Computed values

RbIO₃ (R3m) (lattice fixed to that of KIO₃) was studied in DFT-r2SCAN, where its static dielectric constant ε0 equals 7.2. Within DFT-r2SCAN, Li₂SrCaBi₂ (P3̄m1) is found to have an electron effective mass m* of 0.38 m0.